DFT results

PtAgCu2 (space group R-3m) | EAM (force field) | VRH shear modulus G 42.15 GPa | polycrystalline Young's modulus (Hill) 114.7 GPa | elastic constant C11 220.6 GPa | elastic constant C12 116.0 GPa | elastic constant C13 87.33 GPa | elastic constant C33 217.6 GPa
Fe4Pt3Ni (space group C2/m) | EAM (force field) | VRH shear modulus G 46.68 GPa | polycrystalline Young's modulus (Hill) 129.2 GPa | Poisson's ratio (Hill) 0.384
W5Ir4Ni (space group P4/mmm) | PET-OMat-S (machine-learned potential) | VRH shear modulus G 159.2 GPa | polycrystalline Young's modulus (Hill) 406.8 GPa | elastic constant C11 607.4 GPa | elastic constant C12 104.8 GPa | elastic constant C13 207.2 GPa | elastic constant C33 486.6 GPa
Nb3Ni2 (space group I4/mmm) | MACE-MPA-0 (machine-learned potential) | VRH shear modulus G 65.87 GPa | polycrystalline Young's modulus (Hill) 175.4 GPa | elastic constant C11 235.8 GPa | elastic constant C12 160.6 GPa | elastic constant C13 119.0 GPa | elastic constant C33 289.2 GPa
Hf3RhCu2 (space group P4/mmm) | PET-OMAD-S (machine-learned potential) | VRH shear modulus G 33.84 GPa | polycrystalline Young's modulus (Hill) 93.92 GPa | elastic constant C11 162.3 GPa | elastic constant C12 137.5 GPa | elastic constant C13 121.9 GPa | elastic constant C33 168.9 GPa
TiP2S6 (space group R3) | PET-MAD-S 1.6+D3(BJ) (machine-learned potential) | VRH shear modulus G 15.63 GPa | polycrystalline Young's modulus (Hill) 38.28 GPa | elastic constant C11 74.35 GPa | elastic constant C12 18.95 GPa | elastic constant C13 2.60 GPa | elastic constant C33 33.41 GPa
tetragonal germanium disulphide (space group I-42d) | r²SCAN | VRH shear modulus G 16.50 GPa | polycrystalline Young's modulus (Hill) 40.38 GPa | elastic constant C11 46.02 GPa | elastic constant C12 -0.70 GPa | elastic constant C13 25.15 GPa | elastic constant C33 46.11 GPa [expt.: GeS2 (amorphous): shear modulus 6.06 GPa (glass, listed for glass transition range), Young's modulus 20 GPa]
Rb2AgRhCl6 (space group Fm-3m) | PET-OMat-S (machine-learned potential) | VRH shear modulus G 10.74 GPa | polycrystalline Young's modulus (Hill) 28.87 GPa | elastic constant C11 45.29 GPa | elastic constant C12 23.56 GPa | elastic constant C44 10.66 GPa | Poisson's ratio (Hill) 0.344
CsRu2AsP (space group Cmcm) | SevenNet-0 (machine-learned potential) | VRH shear modulus G 17.41 GPa | polycrystalline Young's modulus (Hill) 46.13 GPa | highest zone-center phonon frequency of the computed cell 323.8 1/cm | CsRu2As2–CsRu2P2 mixing energy (I4/mmm endmembers as reference) 11.97 meV atom⁻¹ | Poisson's ratio (Hill) 0.325 | polycrystalline longitudinal elastic wave velocity v_l 3.323 km s⁻¹
Nb3Ni5Sb5 (space group C2) | SevenNet-l3i5 (machine-learned potential) | VRH shear modulus G 29.55 GPa | polycrystalline Young's modulus (Hill) 81.04 GPa | Poisson's ratio (Hill) 0.371 | polycrystalline longitudinal elastic wave velocity v_l 4.386 km s⁻¹ | shear sound speed (polycrystalline) 1.985 km s⁻¹ | Debye characteristic temperature from elastic data 245.0 K
Ti3Ru4Al (space group Pmmm) | MACE-MPA-0 (machine-learned potential) | VRH shear modulus G 120.7 GPa | polycrystalline Young's modulus (Hill) 308.4 GPa | Poisson's ratio (Hill) 0.278 | polycrystalline longitudinal elastic wave velocity v_l 6.865 km s⁻¹ | shear sound speed (polycrystalline) 3.806 km s⁻¹ | Debye characteristic temperature from elastic data 519.7 K
AuAg2In (space group P-3m1) | PET-OMat-S (machine-learned potential) | VRH shear modulus G 10.34 GPa | polycrystalline Young's modulus (Hill) 29.66 GPa | elastic constant C11 77.88 GPa | elastic constant C12 69.97 GPa | elastic constant C13 66.77 GPa | elastic constant C33 138.5 GPa